Computed values

r²SCAN+rVV10 run on SrAg2Se2 (strontium silver selenide) in P-3m1 finished: VB1–VB2 splitting = 0.00 eV
r²SCAN+rVV10 run on Cd4TeSe3 in Pmm2 finished: VB1–VB2 splitting = 0.08 eV